{"formula": "monoclinic HfO₂", "sg": "No. 14", "case": "Y_Hf, μ_tot(q = +1) = 2 μB, μ_tot(q = 0) = 1 μB", "xc": "DD-r2SCAN", "remark": "the same atoms are lower as another defect; the host also self-traps holes; such values missed their lab check", "E_abs for hole photoemission to the valence band from q = +1 (vertical) [eV]": 1.92}